First-principles data

gas-phase dissociation CH2=CHCN⁺ → CH2CCN⁺ + H, parent molecule: acrylonitrile by ωB97M-V//ωB97X-D3(BJ) (remark: not checked against measurements) => dissociation energy (T = 0 K) 3.07 eV
amorphous InGaZnO<sub>4</sub> with an amorphous SiO<sub>2</sub> overlayer, In atom (bonded to 6 O at 2.01 to 2.45 Å; 0.7 Å into the amorphous SiO2 from the interface) in a stack by PBEsol ΔSCF on HSE06 geometries (remark: atoms' shifts narrowly missed their lab check; one small model of the interface; includes this model's interface dipole) => E<sub>B</sub> − ⟨E<sub>B</sub>⟩ for In 3d (average taken inside the amorphous InGaZnO<sub>4</sub>) 0.94 eV, In 3d XPS shift (initial-state part, referenced to the average peak position inside the amorphous InGaZnO<sub>4</sub> film) 0.71 eV, ΔBE(In 3d) from final-state screening (vs. a-InGaZnO<sub>4</sub> interior average) 0.23 eV